r²SCAN, from the elastic constants predicts that AsInTeZn in R3m has a polycrystalline longitudinal sound velocity of 3.98 km/s, a S-wave velocity V$_{S}$ of the polycrystalline aggregate of 2.17 km/s and a Debye temperature θ$_{D}$ calculated from elastic constants of 234 K. r²SCAN, from the elastic constants predicts that Mg3MoN4 in Pmn21 has a polycrystalline longitudinal sound velocity of 7.54 km/s, a S-wave velocity V$_{S}$ of the polycrystalline aggregate of 4.04 km/s and a Debye temperature θ$_{D}$ calculated from elastic constants of 572 K. r²SCAN, from the elastic constants predicts that NaGe2N3 in Cmc21 has a polycrystalline longitudinal sound velocity of 7.47 km/s, a S-wave velocity V$_{S}$ of the polycrystalline aggregate of 4.23 km/s and a Debye temperature θ$_{D}$ calculated from elastic constants of 606 K. r²SCAN, from the elastic constants predicts that barium metatantalate in Pbam has a polycrystalline longitudinal sound velocity of 5.40 km/s, a S-wave velocity V$_{S}$ of the polycrystalline aggregate of 2.97 km/s and a Debye temperature θ$_{D}$ calculated from elastic constants of 397 K.